DFT results

Q: What does r2SCAN give for a Zn atom (bonded to 4 O; 3.96 Å from the defect) at an O vacancy (charge 0; the missing O was bonded to 2 Ga and 1 Zn; nearest metals Ga at 1.4 Å, Zn at 1.9 Å, Ga at 2.0 Å, Ga at 3.3 Å and Ga at 3.4 Å) in a-GaZnO (Ga:Zn = 1:1) (remark: such values missed their lab check; a learned potential made the glass)?
A: The ⁶⁷Zn quadrupole coupling C_Q (eQV_zz/h) is -25.7 MHz and the EFG asymmetry parameter η is 0.52.

Q: What does LAK on r2SCAN geometries give for a Zn atom (bonded to 5 O at 1.99 to 2.15 Å) in a-InZnO (In:Zn = 1:2) (quenched structure 5, no defects) (remark: such values missed their lab check; a learned potential made the glass)?
A: The ⁶⁷Zn quadrupole coupling C_Q (eQV_zz/h) is -6.4 MHz.

Q: What does LAK on r2SCAN geometries give for a Zn atom (neighbours O at 1.90, 1.91, 2.05 and 2.09 Å; nearest metal Zn at 2.88 Å; 2.42 Å from the defect) at interstitial H (charge +1; as a hydroxyl; nearest metals Zn at 2.3 Å, Zn at 2.4 Å, Zn at 2.8 Å, Zn at 2.9 Å and In at 2.9 Å) in amorphous In-Ga-Zn oxide (In:Ga:Zn = 1:3:6) (remark: such values missed their lab check; a learned potential made the glass)?
A: The ⁶⁷Zn quadrupole coupling C_Q (eQV_zz/h) is -20.4 MHz and the EFG asymmetry parameter η is 0.67.

Q: What does HSE06 on r2SCAN geometries give for a Zn atom (bonded to 5 O; 2.34 Å from the defect) at interstitial H (charge +1; as a hydroxyl; nearest metals Zn at 2.3 Å, In at 2.6 Å, Ga at 2.8 Å, Zn at 2.9 Å and Ga at 2.9 Å) in a-InGaZnO (In:Ga:Zn = 1:3:2) (remark: such values missed their lab check; a learned potential made the glass; includes a lasting rearrangement of the glass)?
A: The ⁶⁷Zn quadrupole coupling C_Q (eQV_zz/h) is 16.7 MHz.